First-principles data

L12 PtNi3 (Pm-3m) / PBEsol / net magnetic moment μ 0.6 μ_B/atom [experiment: saturation moment per atom = 0.415 μB (Cu3Au type, 0 K, ordered state)]
CdNiSi2O6 (C2/c, #15) / r2SCAN / net magnetic moment μ 0.2 μ_B/atom
Sr2MnCrO6 (strontium manganese chromium oxide) (P4/mmm, #123) / PBEsol / net magnetic moment μ 0.5 μ_B/atom
Fe2PdNi (P3m1) / LDA / net magnetic moment μ 1.5 μ_B/atom